Computed values

[mBJ] W3MoSe8 (Pmm2): direction-averaged hole mass mh (harmonic mean) = 0.937 m_e
[AM05] Ga5PAs4 (I-4m2): direction-averaged hole mass mh (harmonic mean) = 0.113 m_e
[DFT (PBEsol)] Sn3SiC4 (P-43m), (001) biaxial strain, ε = +1%: direction-averaged hole mass mh (harmonic mean) = 0.500 m_e, ΔE vs. the undeformed cell = 2.162 meV per atom, avg. in-plane stress (+ = tension) = 2.462 GPa
[DFT (PBEsol)] CsPbBr2I (Amm2): direction-averaged hole mass mh (harmonic mean) = 0.127 m_e
[DFT (PBEsol)] CdZnSn2O6 (R3): direction-averaged hole mass mh (harmonic mean) = 2.541 m_e, GH = 44.92 GPa, E_Hill = 122.4 GPa, C11 = 276.0 GPa, C12 = 143.6 GPa
[DFT (PBEsol)] Ti5Pt5Ge3Si2 (R3m), under biaxial strain of +2.4% in the (0001) plane, other dimensions fixed: direction-averaged hole mass mh (harmonic mean) = 0.674 m_e, ΔE vs. the undeformed cell = 22.73 meV per atom, avg. in-plane stress (+ = tension) = 8.630 GPa
[DFT (r2SCAN)] cubic potassium hexabromoplatinate(IV) (Fm-3m) (remark: doubtful): direction-averaged hole mass mh (harmonic mean) = 1.105 m_e
[DFT (PBE)] tantalum pentoxide (Ta2O5) (Cm), +4.5% strain along [001], no Poisson relaxation: direction-averaged hole mass mh (harmonic mean) = 2.450 m_e, ΔE vs. the undeformed cell = 23.31 meV per atom, σ_uniaxial (tensile > 0) = 11.79 GPa